Within r²SCAN, Si on Hf's site next to W on Hf's site in monoclinic HfO2 (P21/c) (charge +2) is found to have a Bader charge of Hf (one atom 4.5 Å from the defect's centre) of 2.66 e and a Bader charge of Hf (one atom 4.6 Å from the defect's centre) of 2.66 e.